Calculated properties

Crystal & Symmetry & Theory & Result \\
\hline
SrCaTe$_{2}$ (strontium calcium telluride) & No. 166 & r²SCAN+rVV10 & rms displacement at 298 K (Sr, c) 0.108 Å; rms displacement at 298 K (Sr, perpendicular to c) 0.106 Å; rms displacement at 298 K (Ca, c) 0.110 Å; rms displacement at 298 K (Ca, perpendicular to c) 0.112 Å; rms displacement at 298 K (Te, c) 0.102 Å; rms displacement at 298 K (Te, perpendicular to c) 0.102 Å \\
CrSbSe$_{4}$ & No. 12 & r²SCAN+rVV10 & rms displacement at 298 K (Se, a) 0.101 Å; rms displacement at 298 K (Se, b) 0.094 Å; rms displacement at 298 K (Se, c) 0.094 Å \\
Au$_{2}$InGa$_{2}$ intermetallic & No. 194 & r2SCAN & rms displacement at 298 K (Au, c) 0.091 Å; rms displacement at 298 K (Au, perpendicular to c) 0.111 Å; rms displacement at 298 K (In, c) 0.117 Å; rms displacement at 298 K (In, perpendicular to c) 0.106 Å; rms displacement at 298 K (Ga, c) 0.101 Å; rms displacement at 298 K (Ga, perpendicular to c) 0.111 Å \\
Rb$_{2}$S$_{5}$ (rubidium pentasulfide) & No. 19 & r²SCAN+rVV10 & rms displacement at 298 K (Rb, a) 0.165 Å; rms displacement at 298 K (Rb, b) 0.156 Å; rms displacement at 298 K (Rb, c) 0.164 Å; rms displacement at 298 K (S, a) 0.161 Å; rms displacement at 298 K (S, b) 0.175 Å; rms displacement at 298 K (S, c) 0.174 Å \\
Ba$_{2}$RhNbO$_{6}$ (barium rhodium niobium oxide) & No. 194 & r2SCAN & rms displacement at 298 K (Ba, c) 0.088 Å; rms displacement at 298 K (Ba, perpendicular to c) 0.079 Å; rms displacement at 298 K (Rh, c) 0.051 Å; rms displacement at 298 K (Rh, perpendicular to c) 0.054 Å; rms displacement at 298 K (Nb, c) 0.054 Å; rms displacement at 298 K (Nb, perpendicular to c) 0.055 Å \\
Ca$_{2}$CuF$_{6}$ (calcium copper fluoride) & No. 64 & r2SCAN & rms displacement at 298 K (Ca, a) 0.083 Å; rms displacement at 298 K (Ca, b) 0.081 Å; rms displacement at 298 K (Ca, c) 0.081 Å; rms displacement at 298 K (Cu, a) 0.076 Å; rms displacement at 298 K (Cu, b) 0.094 Å; rms displacement at 298 K (Cu, c) 0.094 Å \\
MnVF$_{4}$ (manganese vanadium fluoride) & No. 65 & r²SCAN+U & rms displacement at 298 K (Mn, a) 0.087 Å; rms displacement at 298 K (Mn, b) 0.102 Å; rms displacement at 298 K (Mn, c) 0.080 Å; rms displacement at 298 K (V, a) 0.088 Å; rms displacement at 298 K (V, b) 0.080 Å; rms displacement at 298 K (V, c) 0.073 Å \\
Ag$_{2}$CdP$_{2}$S$_{6}$ & No. 15 & r²SCAN+rVV10 & rms displacement at 298 K (Ag, a) 0.132 Å; rms displacement at 298 K (Ag, b) 0.134 Å; rms displacement at 298 K (Ag, c) 0.280 Å; rms displacement at 298 K (Cd, a) 0.130 Å; rms displacement at 298 K (Cd, b) 0.120 Å; rms displacement at 298 K (Cd, c) 0.145 Å \\
KNiGa2(PO4)3·2H2O & C2/c & r²SCAN+U & rms displacement at 298 K (K, a) 0.214 Å; rms displacement at 298 K (K, b) 0.140 Å; rms displacement at 298 K (K, c) 0.251 Å; rms displacement at 298 K (Ni, a) 0.078 Å; rms displacement at 298 K (Ni, b) 0.084 Å; rms displacement at 298 K (Ni, c) 0.091 Å \\
Cu2HgSiS4 & Pmn21 & r2SCAN & rms displacement at 298 K (Cu, a) 0.126 Å; rms displacement at 298 K (Cu, b) 0.131 Å; rms displacement at 298 K (Cu, c) 0.120 Å; rms displacement at 298 K (Hg, a) 0.149 Å; rms displacement at 298 K (Hg, b) 0.145 Å; rms displacement at 298 K (Hg, c) 0.125 Å \\
BaPr$_{2}$CuO$_{5}$ (barium praseodymium copper oxide) & No. 127 & r2SCAN & rms displacement at 298 K (O, c) 0.087 Å; rms displacement at 298 K (O, perpendicular to c) 0.094 Å \\
LiCrW$_{2}$O$_{8}$ (lithium chromium tungsten oxide) & No. 15 & r²SCAN+U & rms displacement at 298 K (W, a) 0.062 Å; rms displacement at 298 K (W, b) 0.058 Å; rms displacement at 298 K (W, c) 0.052 Å; rms displacement at 298 K (O, a) 0.075 Å; rms displacement at 298 K (O, b) 0.077 Å; rms displacement at 298 K (O, c) 0.073 Å \\